Calculations on Ge on Al's site in wurtzite AlN (space group P63mc) (charge +1, atom: Al with 4 N at 1.87 to 1.92 Å, 3.1 Å from the defect) with r²SCAN yield a Bader charge of Al (ground state) of 2.41 e and a change in the Bader charge of Al (from the perfect crystal) of 0.00 e. Calculations on the Cl_O-N_O associate in alpha-aluminum oxide (charge state 0) with r²SCAN yield a Bader charge of Al (one atom 3.0 Å from the defect's centre) of 2.49 e, a Bader charge of O (one atom 3.2 Å from the defect's centre) of -1.68 e, a Bader charge of Al (one atom 3.2 Å from the defect's centre) of 2.49 e, a Bader charge of O (one atom 3.5 Å from the defect's centre) of -1.67 e, a Bader charge of O (mean over 2 atoms 3.6 Å from the defect's centre) of -1.67 e and a Bader charge of O (one atom 4.1 Å from the defect's centre) of -1.67 e. With r²SCAN, we obtain for Al on Ta's site in amorphous Ta50N32O18 (mean over sites) (remark: a learned potential made the glass) a Bader charge of Al of 2.01 e, a Bader volume of Al of 6.1 Å³, a magnetic moment of Al of 0.0 μB and a distance from Al to its nearest atom of 1.93 Å. Calculations on a surface Al atom (bonded to 8 Ni and 6 Al; 2.1 Å below the surface's top heavy atom; one of 8 alike) of pristine NiAl (110) facet with r2SCAN on r2SCAN+rVV10 geometries yield a Bader charge of Al (ground state) of 1.92 e and a Bader charge of Al (with the core hole, counting its charge) of 0.10 e. With r2SCAN on r2SCAN+rVV10 geometries, we obtain for an Al atom (in CH5AlN; bonded to N and C, and to 3 N of the surface) of the adsorbed product of the step N-AlMe2* + NH3 → N-AlMe(NH2)* + CH4 (earlier: AlMe3 monomer binds at N-H and loses Me as CH4) on NH2/NH-terminated β-Si3N4(0001) with 6.0 NH2 nm⁻² and 6.0 NH nm⁻² (0.67 nm⁻² coverage) (remark: the product may have lower forms) a Bader charge of Al (ground state) of 2.40 e, a Bader charge of Al (with the core hole, counting its charge) of 2.60 e and an adsorbate's gain of Bader electrons with the core hole (which overstates the charge transfer) of 0.44. Calculations on a surface Al atom (bonded to 6 Ru and 3 Al, and to C and Mo of the adsorbate; 0.1 Å below the adsorbate-free surface's top heavy atom) beside reacted Mo(CO)6 (split into C5MoO5 (on Al and Ru) and CO (on Al and Ru)) on pristine RuAl (110) facet (1.00 nm⁻² coverage) with r2SCAN on r2SCAN+rVV10 geometries (remark: other products may be lower) yield a Bader charge of Al (ground state) of 2.02 e and a Bader charge of Al (with the core hole, counting its charge) of 0.69 e. Calculations on Al migration by the vacancy mechanism in Mo2N (space group I41/amd) (on Mo's site, paired with a vacancy of Mo) with r²SCAN yield a Bader charge of Al (in the lowest state) of 1.94 e, a magnetic moment of Al (in the lowest state) of 0.0 μB, a relaxation volume (in the lowest state) of -2.6 Å³ and a shortest Al-N distance (in the lowest state) of 1.90 Å. With r2SCAN on r2SCAN+rVV10 geometries, we obtain for a surface Al atom (bonded to 8 Al, and to O of the adsorbate; 0.3 Å above the adsorbate-free surface's top heavy atom) beside intact adsorbed acetylacetone (enol) on pristine aluminum (111) substrate (0.91 nm⁻² coverage) a Bader charge of Al (ground state) of 0.77 e and a Bader charge of Al (with the core hole, counting its charge) of -0.45 e. Calculations on an Al atom (bonded to 3 Cl, and to O of the surface) of intact adsorbed AlCl3 on α-cristobalite SiO2(101) with 4.9 Si-CH3 per nm² (coverage 0.61 per nm²) with r2SCAN on r2SCAN+rVV10 geometries yield a Bader charge of Al (ground state) of 2.41 e, a Bader charge of Al (with the core hole, counting its charge) of 2.63 e and an adsorbate's gain of Bader electrons with the core hole (which overstates the charge transfer) of 0.18.